hexagonal MoNi<sub>2</sub> (#191) / PET-OMat-S (machine-learned potential) / bulk modulus 229 GPa
orthorhombic CsHO (#36) / PBEsol / bulk modulus 24 GPa
monoclinic CaHgO<sub>2</sub> (#12) / revPBE0 / bulk modulus 67 GPa
tetragonal Ba<sub>2</sub>Ca<sub>2</sub>P<sub>2</sub>O (#139) / r2SCAN / bulk modulus 53 GPa
trigonal Ti<sub>4</sub>Nb<sub>3</sub>Pt<sub>2</sub> (#164) / PET-OMat-S (machine-learned potential) / bulk modulus 166 GPa
Cd3Zn2SSe4 (R3m) / PBEsol / bulk modulus 58 GPa
hexagonal NbV<sub>2</sub> (#194) / MACE-MPA-0 (machine-learned potential) / bulk modulus 184 GPa
Sn2GeTe4 (C2/m) / r2SCAN / bulk modulus 37 GPa
tetragonal Cd<sub>3</sub>Zn<sub>2</sub>Te<sub>5</sub> (#119) / PET-MAD-S 1.6 (machine-learned potential) / bulk modulus 41 GPa
YScCSe (P63mc) / PBEsol / bulk modulus 113 GPa
rhombohedral RhPt<sub>2</sub>Al<sub>4</sub> (#166) / PBEsol / bulk modulus 175 GPa
tetragonal EuRu<sub>2</sub>Si<sub>2</sub> (#139) / PBEsol / bulk modulus 128 GPa
tetragonal Zr<sub>4</sub>AuGa (#124) / PET-OMat-S (machine-learned potential) / bulk modulus 103 GPa
orthorhombic IrNi<sub>5</sub>Zn<sub>6</sub> (#65) / PET-OMat-S (machine-learned potential) / bulk modulus 159 GPa
rhombohedral RuCo<sub>6</sub> (#166) / PBEsol / bulk modulus 247 GPa
triclinic Mg<sub>2</sub>Cd<sub>4</sub>Te<sub>3</sub>Se<sub>3</sub> (#1) / PET-OMat-S (machine-learned potential) / bulk modulus 39 GPa
rhombohedral SrCaRhGa (#160) / PET-OMAD-S (machine-learned potential) / bulk modulus 36 GPa
orthorhombic La<sub>4</sub>Zn<sub>4</sub>Si<sub>3</sub>Ge (#44) / PET-OMAD-S (machine-learned potential) / bulk modulus 76 GPa
monoclinic GaAlPSb (#8) / PET-OMAD-S (machine-learned potential) / bulk modulus 63 GPa
orthorhombic Fe<sub>5</sub>Ag<sub>2</sub>Pt<sub>2</sub>Ni (#25) / EAM (force field) / bulk modulus 147 GPa
LaY3Ru4Pb4Si4 (Cm) / PET-OMat-S (machine-learned potential) / bulk modulus 90 GPa
hexagonal V<sub>4</sub>C<sub>3</sub>Si (#194) / HSE06 / bulk modulus 274 GPa
MnFe2Ni3 (C2/m) / PBEsol (remark: doubtful) / bulk modulus 224 GPa
monoclinic CsKO (#12) / PBEsol / bulk modulus 5 GPa